Calculated properties

* 3C-SiC (space group F-43m), B on Si's site next to a vacancy of Si: HSE06 (remark: B_Si–v_Si(0) can rearrange into a lower defect; B_Si–v_Si can rearrange into a lower defect) M$_{tot}$ (q = 0) 1 μ_B
* InGdO$_{3}$ (space group Ia-3), random substitutional alloy: r²SCAN mean separation between nearest-neighbor indium and oxygen atoms 2.21 Å, mean separation between nearest-neighbor gadolinium and oxygen atoms 2.31 Å
* Mg$_{4}$CdS$_{5}$ (space group I-4m2), fluorine atom occupying a sulfur lattice site ($\mathrm{F_{S}}$), Wyck. 4f, x/a = 0, y/b = 0.5, z/c = 0.05: r²SCAN with HSE06 band edges PL FWHM (300 K, hole capture, initial charge -1) 0.52 eV
* HoBi$_{2}$O$_{4}$Cl(001) surface (space group P4/mmm), outermost layer half a plane of Cl, subsurface Bi: r²SCAN Δz of surface Cl (positive away from the slab center) -0.34 Å
* La$_{2}$YRhO$_{6}$ (space group P2$_{1}$/c), magnesium atom occupying an yttrium lattice site ($\mathrm{Mg_{Y}}$), growth conditions most conducive to defect formation: r²SCAN with HSE06 band edges (remark: further charges may be stable) ΔE$_{f}$(q = -1) with the Fermi energy at the VBM 0.92 eV
* BaY$_{2}$S$_{4}$(001) surface (space group Pnma), outermost layer S, subsurface BaS, from the bulk band edges: HSE06 E$_{vac}$ − E$_{CBM}$ 3.51 eV
* Ba$_{0.25}$Ca$_{0.75}$WO$_{4}$ (space group I4$_{1}$/a), random substitutional alloy: HSE06 bandgap to the lowest conduction state at the zone-edge wave vector (0, 0, 1) 5.98 eV, energy of the lowest conduction band near the k-point (0.4, 0.37, 1) above the valence-band top 6.04 eV, energy of the lowest conduction band near the k-point (0.3, 0.06, 1) above the valence-band top 6.13 eV
* Sr$_{5}$As$_{4}$(001) surface (space group Cmce), outermost layer 2 Sr, subsurface As: r²SCAN+rVV10 surface energy 0.68 J/m²